Calculated properties

Task: estimate the HSE06 hybrid DFT result for a (110) surface slab of Sr2Au2Bi (ca. 14 Å thick, in the ordered crystal's own setting, outermost Sr sites occupied by La).
Answer: average DOS within approximately ±0.2 eV of the Fermi level 0.372 states/eV per atom